DFT results

Crystal; Case; Functional; Remark; Ru–O separation at the saddle point for the bond that forms [Å]; Ru–C separation at the saddle point for the bond that breaks [Å]; Lower bound on the magnitude of the imaginary vibrational frequency at the transition state [cm⁻¹]
clean amorphous HfO₂; reaction Ru(tmm)(CO)3 → Ru(tmm)(CO)2* + CO (Ru(tmm)(CO)3 = tricarbonyl(trimethylenemethane)ruthenium), 1.19 nm² cell; r2SCAN+rVV10; one patch of a glass that a learned potential made; 2.65; 2.48; 178